DFT results

| compound | system | functional | remark | C_Q (e²qQ/h) of ¹¹⁵In [MHz] |
|---|---|---|---|---|
| amorphous In-Ga-Zn oxide (In:Ga:Zn = 3:1:1) | In atom (bonded to 6 O at 2.03 to 2.36 Å), defect-free, quenched sample 2 | r2SCAN with semicore states | such values missed their lab check, which had only other elements; a learned potential made the glass | -362 |